Formula, Space group, Method, Formation energy [eV per atom]
Cu2CdSnTe2S2, "C2, No. 5", r²SCAN+rVV10, -0.36